compound	symmetry	case	theory	remark	result
diplatinum silicide	I4/mmm	self-supporting film (orientation (001), thickness 0.4 nm), 3 atomic layers, symmetric Si termination	RPBE on rescaled r²SCAN geometries	not checked against measurements	energy per atom relative to the bulk crystal at 0 K (excess atoms referenced to diamond-structure Si) 0.324 eV/atom; nominal-area surface energy γ (0 K, excess atoms at the chemical potential of bulk Si in the diamond structure) 0.65 J/m²
titanium	P6_3/mmc	isolated [0001] wire in vacuum, 0.79 nm in diameter,, 13 atoms in one repeat length	PBEsol on rescaled r²SCAN geometries	not checked against measurements; partly reconstructed from the ideal cut	excess energy with respect to bulk at 0 K 1.255 eV/atom; (E − E_bulk)/A at 0 K (A the nominal surface area) 2.34 J/m²
rhodium silicide	Pnma	isolated [001] wire in vacuum, 0.84 nm in diameter,, 26 atoms per unit cell, composition Rh13Si13	RPBE on rescaled r²SCAN geometries	not checked against measurements; partly reconstructed from the ideal cut	excess energy with respect to bulk at 0 K 0.723 eV/atom; (E − E_bulk)/A at 0 K (A the nominal surface area) 1.75 J/m²
Ni2Al3	P-3m1	isolated [10-10] wire in vacuum, 0.61 nm in diameter,, 15 atoms per unit cell, composition Al9Ni6	RPBE on rescaled r²SCAN geometries	not checked against measurements	excess energy with respect to bulk at 0 K 0.986 eV/atom; (E − E_bulk)/A at 0 K (A the nominal surface area) 1.73 J/m²